Within vdW-DF2, NMe3 adsorbed on bare W(110) (coverage 0.88 per nm², intact) is found to have a shortest N-W bond length between adsorbate and surface of 2.60 Å.